Calculated properties

## a-C:H with a hydrogen content of 36 at.% (simulation cell C$_{96}$H$_{54}$), reaction C=C + NH3 → C(NH2)-CH of one molecule with one C=C bond, at one 1.32 Å bond picked as typical, with the attacked C bonded to 3 C, and the double bond's other C to 3 C at angles of 116° and 126° to the bond, in the product
r²SCAN+rVV10 results
remark: the glass is a bond-switching model
Bader effective charge of the C being attacked: 0.36 e
Bader charge on the other C of the double bond: 0.02 e
QTAIM charge of the molecule's N atom: -1.09 e
net atomic charge of the transferred H from Bader analysis: 0.01 e